Compound & Space group & System & Functional & Remark & Result \\
\hline
a-Al$_{2}$O$_{3}$ (7.2 OH/nm²) & - & reaction O-H* + Ru(tmm)(CO)3 → O-Ru(CO)3(tmm·H)* (Ru(tmm)(CO)3 = tricarbonyl(trimethylenemethane)ruthenium) at a full inhibitor layer of acetic acid (bound by AcOH + OH* → C2H3O2* + H2O; 5.4 per nm²), less one molecule per cell,, in-plane cell area 1.11 nm², pressure of the gas 10 Pa & transition-state theory on rev-vdW-DF2//r²SCAN+rVV10 & not checked against measurements; one patch of a glass that a learned potential made; the reference layer relaxed to a lower form; the slab has a lower form; with estimated vibrations & log10 of the surface reaction rate constant relative to the adsorbed state, k in s⁻¹, T = 250 °C -6.1 \\
InGaZnO$_{4}$ (amorphous, low density, 5.24 g/cm³) & - & Ga atom (neighbours O at 1.84, 1.85 and 1.95 Å; H at 1.57 Å; nearest metal Ga at 3.10 Å; 1.57 Å from the defect) at an O vacancy holding one H (charge +1; as H on metal; the missing O was bonded to 2 Ga and 1 Zn; nearest metals Ga at 1.9 Å, Zn at 2.7 Å, Ga at 3.1 Å, Zn at 3.2 Å and Ga at 3.3 Å) & r2SCAN & not checked against measurements; a learned potential made the glass; without the cell's charged background, about 0.2 eV higher per unit of positive charge; with the core hole its sign may differ & initial-state chemical shift of the Ga 1s binding energy from its mean in the defect-free film -0.20 eV; initial-state gallium 1s core-electron binding energy minus that of the same atom without the defect -0.02 eV \\
gaseous RhF2Cl & - & name: chlorodifluororhodium & ωB97M-V//ωB97X-D3(BJ) & not checked against measurements & vertical IE 11.12 eV; adiabatic ionization energy (AIE) 11.06 eV; electron affinity (vertical) 3.43 eV \\
gas-phase reaction Mo(MeCp)(CO)2(NO) + C6H5OH → Mo(OC6H5)(CO)2(NO) + MeCpH & - & second reactant: a molecular model of a phenolic hydroxyl; surface modeled: an oxidised carbon mask, or a resist; MeCpH: 1-methylcyclopentadiene & ωB97M-V//ωB97X-D3(BJ) & - & ratio of the Eckart tunneling-corrected to the uncorrected rate constant for the highest TS at 100 °C 1; ratio of the Eckart tunneling-corrected to the uncorrected rate constant for the highest TS at 200 °C 1; ratio of the Eckart tunneling-corrected to the uncorrected rate constant for the highest TS at 300 °C 1; ratio of the Eckart tunneling-corrected to the uncorrected rate constant for the highest TS at 400 °C 1 \\
monoclinic HfO2 & P21/c & Li on Hf's site, charge -1 & r2SCAN & such values missed their lab check & initial-state O 1s BE shift vs. pristine bulk (one atom, 1.9 Å from defect center) -0.85 eV; initial-state O 1s BE shift vs. pristine bulk (one atom, 2.0 Å from defect center) -0.85 eV; initial-state O 1s BE shift vs. pristine bulk (one atom, 2.1 Å from defect center) 1.47 eV; initial-state O 1s BE shift vs. pristine bulk (one atom, 2.2 Å from defect center) -0.67 eV; initial-state O 1s BE shift vs. pristine bulk (one atom, 2.3 Å from defect center) 1.92 eV; initial-state O 1s BE shift vs. pristine bulk (one atom, 2.5 Å from defect center) -0.56 eV \\
Ti(NMe2)4 adsorbed on bare C54-TiSi2(001) & - & coverage 0.64 × 10¹⁴ cm⁻², molecular state & rev-vdW-DF2 & partly dissociated, with a bond stretched by over 18%; the thin slab distorts; the surface is metastable, as it has a lower form & shortest bond length between an N atom of the adsorbate and an Ti atom of the surface 2.08 Å \\
gas-phase DEA reaction TaH$_{2}$Cl + e⁻ → TaHCl⁻ + H & - & - & CCSD(T)//ωB97X-D3(BJ) & not checked against measurements; a ground state's spin is unsure & thermodynamic threshold (T = 0 K) 1.76 eV \\
amorphous multicomponent oxide with In, Ga and Zn cations in a mole ratio of 1:1:2 & - & Zn atom (neighbours O at 1.90, 1.94, 1.95 and 2.10 Å; nearest metal Zn at 2.92 Å), melt-quench model no. 1, without defects & HSE06 ΔSCF on r²SCAN geometries & not checked against measurements; a learned potential made the glass & ΔBE(Zn 2p) relative to the Zn mean in the defect-free film 0.06 eV \\